DFT results

- N₂O* → NO* + N* on Ni(111): harmonic transition-state theory on RPBE//rev-vdW-DF2 common logarithm of the rate constant of the back reaction in s⁻¹ per site, at 300 °C and unit coverages -3.2, reactive sticking coefficient at 300 °C (log10) -9.3
- aqueous conversion of [Bi(C3H4N2)(OH)(H2O)4]²⁺ (pentagonal pyramidal, singlet, ligand bound by 1 ring N, protonated at ring N) to [Bi(C3H4N2)(OH)(H2O)5]²⁺ (pentagonal bipyramidal, singlet, ligand bound by 1 ring N, protonated at ring N), balanced by liquid water; ligand, in any protonation state: pyrazole: LC-ωPBE-D3(BJ)/SMD//B3LYP-D4 with no outer waters (remark: not checked against measurements) standard Gibbs energy change (ΔG°, 25 °C) 6.8 kJ/mol
- Ni(NO)* on Al/Ni-terminated NiAl(110): RPBE//rev-vdW-DF2 (remark: the same calculation in rev-vdW-DF2 missed its lab check) E_f (vs. Ni(s), NH₃(g), H₂O(g), H₂(g)) 2.95 eV
- ZnO (P63mc) with I on 2.78% of the O sites (1.2×10²¹ cm⁻³), periodic array of neutral dopants, at the undoped r2SCAN lattice, site symmetry 3m: r2SCAN meta-GGA (remark: not checked against measurements) avg. NN bond length at the I atom 2.565 Å, minimum nearest-neighbor bond length d_min of I 2.545 Å, longest bond length around I 2.625 Å, deviation of the iodine position from the ideal site 0.14 Å, average nearest-neighbor distance of the replaced atom in the undoped crystal 1.973 Å
- HfO₂:Gd (Pca2₁, 6.25% cation-site substitution, 1.56% of O sites vacant for charge balance), (111) film at +1% biaxial strain, one quasi-random Hf30Gd2O63 cell, single domain, axis 1 the long one and 3 along the polarization as counted from fluorite: r2SCAN meta-GGA (remark: not checked against measurements) effective piezoelectric coefficient d33,f of a clamped film along the film normal -1.63 pm/V
- polar orthorhombic (Pca21) ZrO2 with Ga on 6.25% of the cation sites and Nb on 6.25% of the cation sites, stress-free, one quasi-random Zr28Ga2Nb2O64 cell: r2SCAN meta-GGA (remark: not checked against measurements) average ion-clamped dielectric constant ε∞ 5.08
- 5-layer stack of WSe2 in AbA BcB CbC BcB CbC stacking, sites lettered from the bottom, anions in capitals: r²SCAN+rVV10 (remark: not checked against measurements) energy of the valence band top at the Gamma point measured from the vacuum level above -5.072 eV, share of the VBM partial charge density in layer 1 from the bottom 4 %, share of the VBM partial charge density in layer 2 from the bottom 24 %, share of the VBM partial charge density in layer 3 from the bottom 39 %, share of the VBM partial charge density in layer 4 from the bottom 27 %, share of the VBM partial charge density in layer 5 from the bottom 6 %
- the gas-phase reaction SeMeCl → SeMe + Cl: ωB97M-V//PBE0-D3(BJ) bond dissociation enthalpy at 298 K 257.0 kJ/mol, ΔG_rxn at 298 K and 1 bar 222 kJ/mol, ΔG_rxn at 500 K and 1 bar 198 kJ/mol, ΔG_rxn at 700 K and 1 bar 174 kJ/mol
- α-cristobalite SiO₂(101) with 4.9 Q3 silanols per nm², etch step (*NH)3SiF + HF(g) → (*NH)2SiF2 + *NH2 (HF breaking the Si-N back bond; NH in place of three of the site's O neighbours), 1.63 nm² cell: transition-state theory on RPBE//r²SCAN+rVV10 (remark: r2SCAN+rVV10 missed its lab check on barriers) log10 of the rate per empty site in s⁻¹ for gas-phase reactant at 1 Torr crossing the barrier at 25 °C -10.4, log10 of the rate per empty site in s⁻¹ for gas-phase reactant at 1 Torr crossing the barrier at 250 °C -5.1, log10 of the rate per empty site in s⁻¹ for gas-phase reactant at 1 Torr crossing the barrier at 600 °C -2.2, log10 of the rate coefficient in s⁻¹ for crossing the activation barrier from the adsorbed state, 25 °C -6.0, log10 of the rate coefficient in s⁻¹ for crossing the activation barrier from the adsorbed state, 250 °C 1.7, log10 of the rate coefficient in s⁻¹ for crossing the activation barrier from the adsorbed state, 600 °C 5.7
- EtCpH adsorbed on Si-terminated CoSi2(111), EtCpH: 1-ethylcyclopentadiene: optB88-vdW//rev-vdW-DF2 (remark: the same calculation in rev-vdW-DF2 missed its lab check) adsorption energy (negative values indicate binding) -1.08 eV, formation energy with CH₄(g) and H₂(g) as reference states 6.00 eV
- the gas-phase dissociation Sb(SiH3)2 → Sb(SiH3) + SiH3: ωB97M-V//ωB97X-D3(BJ) (remark: not checked against measurements) bond dissociation energy D_0 2.39 eV
- surface reaction AlH(N(CH₃)₂)(ads) → Al(N(CH₃)₂)(ads) + H(ads) on IrAl(110) with Al/Ir termination: rev-vdW-DF2 aluminum-hydrogen distance in the activated complex (bond being broken) 2.94 Å, transition-state imaginary-mode wavenumber with immobile slab atoms, sign dropped 371 cm⁻¹, net Bader charge on the adsorbate in the activated complex 1.11 e, zero-point vibrational energy correction to the forward reaction barrier -0.06 eV
- Rh (space group Fm-3m), Y on Rh's site: RPBE + defect scattering theory dρ_0/dc (c → 0) 3.11 μΩ cm per at.%
- one Ca atom on free-standing graphene with a 21.8° tilt boundary of pentagons and heptagons, where it lands: r²SCAN+rVV10 (remark: this method missed its lab check) out-of-plane distance from the center plane of the sheet 1.86 Å
- 2×1-reconstructed clean Ge(001), reaction GaCl3(g) → GaCl2* + Cl* (dissociative adsorption; the two halves go to opposite ends of two neighbouring dimers) at whichever two nearby dimer atoms give the lowest path (bare Ge and bare Ge), 2.56 nm² cell: HSE06-D3(BJ)//r²SCAN+rVV10 (remark: r2SCAN+rVV10 missed its lab check on barriers; a higher saddle may lie on the way; a lower path may exist) energy barrier measured from the adsorbed state 0.55 eV, transition-state energy relative to the separated reactants -1.77 eV
- acid dissociation [InF(H₂O)₅]²⁺ ⇌ [InF(OH)(H₂O)₄]⁺ + H⁺ in water: PBE0-D3(BJ)/SMD//B3LYP-D4 with no outer waters and a literature proton hydration energy (remark: the same calculation in ωB97M-V/SMD missed its lab check; the method's mean absolute error on like measurements is 4.1 log units) dissociation constant (pKa, 25 °C) 3.0
- electron-impact ion-pair formation from gas-phase CBrI₃ giving CBrI₂⁺ and I⁻: CCSD(T)//ωB97X-D3(BJ) (remark: not checked against measurements) thermochemical onset at 0 K 6.21 eV
- ZnInGaO4 (space group R3m), P on Ga's site, ordered model, charge +2, no free-carrier scattering, averaged over directions: PBEsol (partly with r²SCAN force constants) + T-matrix and Boltzmann transport (remark: the same calculation in r2SCAN missed its lab check on dopants that give free carriers; the defect's scattering is probably a little low; the real, disordered material conducts heat much less well) defect concentration at which κ_latt(300 K) is 10% below its defect-free value 6.8e+19 per cm³
- LaF₃ (0001), ligand transfer F* + BCl3 → Cl* + BFCl2, which hands Cl to a top La atom (originally bonded to 9 F), 1.33 nm² cell: r²SCAN+rVV10 r(Cl-La) at the TS, bond formed 2.93 Å, r(B-F) at the TS, bond formed 1.38 Å, B-Cl separation at the saddle point (bond broken in the reaction) 2.06 Å, F-La separation at the saddle point (bond broken in the reaction) 5.25 Å, lower bound on the magnitude of the transition-state imaginary frequency 33 cm⁻¹
- [Ru(NH₃)₅(H₂O)]2+ cation in aqueous media, octahedral, singlet: B3LYP-D4/C-PCM with no outer waters maximum harmonic vibrational wavenumber 3815 cm⁻¹
- amorphous form of Ga₂O₃, Ga atom (bonded to 5 O; 3.79 Å from the defect) at interstitial H (charge -1; as H on metal; nearest metals Ga at 1.5 Å, Ga at 2.9 Å, Ga at 2.9 Å, Ga at 3.0 Å and Ga at 3.3 Å): LAK on r²SCAN geometries (remark: such values missed their lab check; a learned potential made the glass; usually not the lowest form at this charge; the sign means little, as η is near 1) C_Q(⁷¹Ga) 6.5 MHz
- Ga₀.₇₅Sc₀.₂₅N in the flat-layer P6_3/mmc-type hexagonal structure (planarity imposed), 16.7% of cation sites occupied by In, stress-free, one quasi-random Ga28Sc12In8N48 cell: r²SCAN+rVV10 ECN(Ga) 3.8, d_mean(Ga), bond length 1.990 Å, ECN(In) 4.5, d_mean(In), bond length 2.175 Å, ECN(Sc) 4.6, d_mean(Sc), bond length 2.129 Å
- atomic H adsorbed on Ru(0001) precovered with 1.9 dmpd per nm², 1.59 nm² cell, dmpd: 2,4-dimethylpentadienyl: rev-vdW-DF2 net Bader charge of the adsorbate -0.26 e, work-function difference between the surface with and without the adsorbate 0.00 eV, highest-frequency harmonic mode of the adsorbate 1159 cm⁻¹
- cubic CdTe, 300 K, relaxation-time approximation: PBEsol (partly with r²SCAN force constants) + Boltzmann transport (3- and 4-phonon and isotope scattering) vibrational frequency below which modes carry 10% of the phonon heat flux 0.27 THz, vibrational frequency below which modes carry 50% of the phonon heat flux 0.72 THz, vibrational frequency below which modes carry 90% of the phonon heat flux 1.6 THz